r2SCAN gives the W_{Ir} defect in rutile IrO2 (substitution level 1/8) a density of states within about 0.4 eV of the Fermi level of 0.444 states/eV per atom.